[DFT-r2SCAN] MgVO3 (Cmcm), bands: r2scan: frontier d-band width W = 0.75 eV, dominant hopping parameter t for the frontier d bands = 0.125 eV, spread in frontier d-orbital energies εd = 0.00 eV